Simulation summary

formula, symmetry, case, functional, result
SrRhGe3, I4mm, -, PBEsol, softest optical mode frequency at q = 0 (negative if unstable) 104.5 1/cm
ordered PtSi0.75Ge0.25, Pm, "-3% uniaxial strain along [001], other dimensions held", PBEsol, softest optical mode frequency at q = 0 (negative if unstable) 24.71 1/cm
Sc2S2Se, Immm, -, PBEsol, "softest optical mode frequency at q = 0 (negative if unstable) 69.69 1/cm; orientationally averaged electronic relative permittivity εr,∞ 9.225; static refractive index n(0) averaged over directions 3.037"
YScIn2N4, P4/mmm, "+3.6% biaxial strain in the (001) plane, other dimensions held", PET-OMAD-S (machine-learned potential), softest optical mode frequency at q = 0 (negative if unstable) -180.7 1/cm
Au2CuPd2Sn, R3m, -, PET-MAD-S 1.6 (machine-learned potential), softest optical mode frequency at q = 0 (negative if unstable) 54.69 1/cm
Pt2CoAl3, P4/mmm, -0.75% uniaxial strain along [110], PBEsol, softest optical mode frequency at q = 0 (negative if unstable) 51.35 1/cm
TiRu4Zn2Ge, P4/mmm, -, PBEsol, softest optical mode frequency at q = 0 (negative if unstable) 90.04 1/cm; phonon-limited in-plane resistivity ρab at room temperature 18.05 μΩ cm; c-axis electron-phonon resistivity at room temperature 21.35 μΩ cm; λ 0.398; 300 K electron mean free path 4.444 nm
CdGa2SiN4, I-42m, at 10 GPa, PET-MAD-S 1.6 (machine-learned potential), softest optical mode frequency at q = 0 (negative if unstable) 154.9 1/cm